| Compound | Space group | Method | Result |
|---|---|---|---|
| MnSn | P6/mmm, #191 | r²SCAN | electric field gradient V$_{zz}$ at Mn 4.96 ×10²¹ V/m²; asymmetry parameter of the electric field gradient at Mn 0.87; magnitude of the Mn quadrupole coupling constant 39.5 MHz; frequency of the uppermost Mn NQR line 10.7 MHz |
| NiNb$_3$S$_6$ | P6$_3$22, #182 | r²SCAN | electric field gradient V$_{zz}$ at Ni -1.04 ×10²¹ V/m²; asymmetry parameter of the electric field gradient at Ni 0.17; magnitude of the Ni quadrupole coupling constant 4.07 MHz; frequency of the uppermost Ni NQR line 2.04 MHz; electric field gradient V$_{zz}$ at S 4.21 ×10²¹ V/m²; asymmetry parameter of the electric field gradient at S 0.42 |
| Li2Pd(OH)6·2H2O | P21/c | r2SCAN+rVV10 | electric field gradient V$_{zz}$ at Li 0.123 ×10²¹ V/m²; asymmetry parameter of the electric field gradient at Li 0.13; magnitude of the Li quadrupole coupling constant 0.119 MHz; frequency of the uppermost Li NQR line 0.060 MHz |
| BaPd$_8$As$_4$ | I4/m, #87 | r²SCAN | electric field gradient V$_{zz}$ at Ba 8.11 ×10²¹ V/m²; asymmetry parameter of the electric field gradient at Ba 0.00; magnitude of the Ba quadrupole coupling constant 46.3 MHz; frequency of the uppermost Ba NQR line 23.1 MHz; electric field gradient V$_{zz}$ at As -5.85 ×10²¹ V/m²; asymmetry parameter of the electric field gradient at As 0.54 |
| Ti$_3$VZn$_2$ | P4/mmm, #123 | r²SCAN | electric field gradient V$_{zz}$ at V 3.08 ×10²¹ V/m²; asymmetry parameter of the electric field gradient at V 0.32; magnitude of the V quadrupole coupling constant 3.88 MHz; frequency of the uppermost V NQR line 0.822 MHz; electric field gradient V$_{zz}$ at Zn -0.76 ×10²¹ V/m²; asymmetry parameter of the electric field gradient at Zn 0.87 |
| BaRhPdSb$_2$ | P4/nmm, #129 | r²SCAN | electric field gradient V$_{zz}$ at Ba 0.38 ×10²¹ V/m²; asymmetry parameter of the electric field gradient at Ba 0.00; magnitude of the Ba quadrupole coupling constant 2.17 MHz; frequency of the uppermost Ba NQR line 1.08 MHz; electric field gradient V$_{zz}$ at Rh 0.55 ×10²¹ V/m²; asymmetry parameter of the electric field gradient at Rh 0.00 |
| LaCr4N4 | I4/m | r²SCAN | electric field gradient V$_{zz}$ at La 6.81 ×10²¹ V/m²; asymmetry parameter of the electric field gradient at La 0.00; magnitude of the La quadrupole coupling constant 33.9 MHz; frequency of the uppermost La NQR line 7.27 MHz; electric field gradient V$_{zz}$ at Cr -3.12 ×10²¹ V/m²; asymmetry parameter of the electric field gradient at Cr 0.20 |
| Ca$_6$PtAg | Amm2, #38 | r²SCAN | electric field gradient V$_{zz}$ at Ag 3.43 ×10²¹ V/m²; asymmetry parameter of the electric field gradient at Ag 0.33 |
| CH$_5$NTeZn | Pbca, #61 | r2SCAN+rVV10 | electric field gradient V$_{zz}$ at N -6.22 ×10²¹ V/m²; asymmetry parameter of the electric field gradient at N 0.39; magnitude of the N quadrupole coupling constant 3.07 MHz; frequency of the uppermost N NQR line 2.61 MHz; electric field gradient V$_{zz}$ at Zn 0.94 ×10²¹ V/m²; asymmetry parameter of the electric field gradient at Zn 0.54 |
| (C4H8N10)Cl2·2H2O | P-1 | r2SCAN+rVV10 | electric field gradient V$_{zz}$ at O -13.4 ×10²¹ V/m²; asymmetry parameter of the electric field gradient at O 0.83; magnitude of the O quadrupole coupling constant 8.29 MHz; frequency of the uppermost O NQR line 2.26 MHz; electric field gradient V$_{zz}$ at Cl 1.68 ×10²¹ V/m²; asymmetry parameter of the electric field gradient at Cl 0.86 |
| RuFeMg2As2 | #12 | r²SCAN | electric field gradient V$_{zz}$ at Fe -1.92 ×10²¹ V/m²; asymmetry parameter of the electric field gradient at Fe 0.43; electric field gradient V$_{zz}$ at Ru -3.37 ×10²¹ V/m²; asymmetry parameter of the electric field gradient at Ru 0.69; magnitude of the Ru quadrupole coupling constant 37.4 MHz; frequency of the uppermost Ru NQR line 10.4 MHz |
| Sr$_2$PdAgN | P4/mmm, #123 | r²SCAN | electric field gradient V$_{zz}$ at N 1.93 ×10²¹ V/m²; asymmetry parameter of the electric field gradient at N 0.00; magnitude of the N quadrupole coupling constant 0.955 MHz; frequency of the uppermost N NQR line 0.716 MHz |
| Na$_3$Np$_2$VN$_6$ | C2/m, #12 | r²SCAN | electric field gradient V$_{zz}$ at V 4.42 ×10²¹ V/m²; asymmetry parameter of the electric field gradient at V 0.07; magnitude of the V quadrupole coupling constant 5.56 MHz; frequency of the uppermost V NQR line 1.19 MHz |
| InBrCl$_4$ | C2/c, #15 | r2SCAN+rVV10 | electric field gradient V$_{zz}$ at In -1.97 ×10²¹ V/m²; asymmetry parameter of the electric field gradient at In 0.30; magnitude of the In quadrupole coupling constant 36.8 MHz; frequency of the uppermost In NQR line 6.08 MHz; electric field gradient V$_{zz}$ at Br 131 ×10²¹ V/m²; asymmetry parameter of the electric field gradient at Br 0.01 |
| Zr$_3$PdCu$_2$ | P4/mmm, #123 | r²SCAN | electric field gradient V$_{zz}$ at Pd -2.22 ×10²¹ V/m²; asymmetry parameter of the electric field gradient at Pd 0.00; magnitude of the Pd quadrupole coupling constant 35.4 MHz; frequency of the uppermost Pd NQR line 10.6 MHz; electric field gradient V$_{zz}$ at Cu 1.27 ×10²¹ V/m²; asymmetry parameter of the electric field gradient at Cu 0.00 |
| LiRu$_2$B$_2$ | P4/mbm, #127 | r²SCAN | electric field gradient V$_{zz}$ at Li -0.09 ×10²¹ V/m²; asymmetry parameter of the electric field gradient at Li 0.00; magnitude of the Li quadrupole coupling constant 0.083 MHz; frequency of the uppermost Li NQR line 0.041 MHz; electric field gradient V$_{zz}$ at Ru 2.08 ×10²¹ V/m²; asymmetry parameter of the electric field gradient at Ru 0.69 |